We ran r2SCAN+SOC on C16H16FN3O4 [P-1] and found that its valence-band spin splitting is 0.00 meV, its linear spin-splitting coefficient for holes is 0.00 eV Å, its conduction band spin-splitting energy is 0.00 meV and its CB spin-splitting coefficient α is 0.00 eV Å.

When Sr6RhPd [C2/m] is calculated with r2SCAN+rVV10, the width of the photon-energy range with hyperbolic dispersion is 0.00 eV and the interband ε2 averaged over 800–2500 nm is 30.